DFT results

Pt(111)/m-HfO₂(010)/Pt(111) MIM stack, Pt atom (bonded to 9 Pt at 2.69 to 2.84 Å; 2.7 Å from the defect's centre; in the electrode's outer plane) at F on O's site (2.4 Å into the monoclinic HfO2(010) from the electrode's outer plane) in a stack | LAK ΔSCF on r²SCAN geometries (remark: atoms' shifts narrowly missed their lab check; one small model of the interface) | EB(Pt 4f, with defect) − EB(Pt 4f, same atom without defect) -0.48 eV